The point defect Mg$_\text{Sn}$ in inverse spinel Zn$_{2}$SnO$_{4}$ (space group P4$_{1}$22, no. 91) was studied in HSE06, where its nearest-neighbour Mg–O distance, charge state +2 equals 1.92 Å, its off-center distance of the Mg dopant, charge state +2 equals 0.52 Å, its nearest-neighbour Mg–O distance, charge state +1 equals 1.97 Å, its off-center distance of the Mg dopant, charge state +1 equals 0.32 Å, its nearest-neighbour Mg–O distance, charge state 0 equals 2.00 Å and its off-center distance of the Mg dopant, charge state 0 equals 0.25 Å.